DFT results

rutile SnO2 [P4_2/mnm, No. 136], substitutional Al on the Sn site next to substitutional Zn on the Sn site, charge -2, spin 1/2, about Cs symmetry, nucleus: Sn with 6 O at 1.99 to 2.12 Å, 3.67 Å from the atom with the most spin; r²SCAN on HSE06 geometries (remark: the isotropic part lacks core polarization); a_iso(¹¹⁹Sn): 19.7 MHz; anisotropic ¹¹⁹Sn hyperfine coupling constant b (A∥ = a + 2b): -0.43 MHz